| Formula | System | Theory | Remark | Ferroelectric switching energy barrier [meV per formula unit] |
|---|---|---|---|---|
| GaN (wurtzite) | (0001) layer under equibiaxial strain of -1%, domain-wall-free polarity inversion through the h-BN-like layered structure | LDA | not checked against measurements | 645.7 |
| B-doped wurtzite AlN with B on 25% of cation sites, confined to alternate (0001) planes | zero stress, Al36B12N48 supercell, lowest-energy unconstrained polarization switching path found for 48 formula units | r2SCAN | not checked against measurements | 62.1 |